First-principles data

Within transition-state theory on rev-vdW-DF2//r²SCAN+rVV10, the reaction [CH3O3S]* + Ru(EtCp)2 → EtCp* + [CH3O3S]Ru(EtCp) (Ru(EtCp)2 = bis(ethylcyclopentadienyl)ruthenium) at a full inhibitor layer of methanesulfonic acid (bound by MeSO3H + OH* → CH3SO3* + H2O; 3.4 per nm²), less one molecule per cell, on OH-terminated amorphous SiO<sub>2</sub> (4.1 OH nm⁻²) (lateral cell area 1.45 nm², under 10 Pa of gas) (remark: not checked against measurements; from a constrained structure, not a true saddle; one patch of a glass that a learned potential made; the constraint may raise the top; the slab has a lower form; with estimated vibrations) is found to have a log10 of the first-order rate constant for reaction of the adsorbed species, in s⁻¹, at 250 °C of -25.2.
A surface O atom (bonded to Ga, Zn and In, and to Mo of the adsorbate; 1.9 Å below the adsorbate-free surface's top heavy atom) beside intact adsorbed MoO2Cl2 on bare amorphous InGaZnO<sub>4</sub> substrate (adsorbate coverage of 0.86 per nm²) was studied in r²SCAN+rVV10 (remark: one small patch, and a learned potential made the glass; partly dissociated, with a bond stretched by over 18%; at best metastable, as a reacted form is lower), where its O–Ga bond length equals 1.92 Å, its O–Zn bond length equals 1.97 Å, its O–In bond length equals 2.22 Å and its O–Mo bond length to the adsorbate equals 2.41 Å.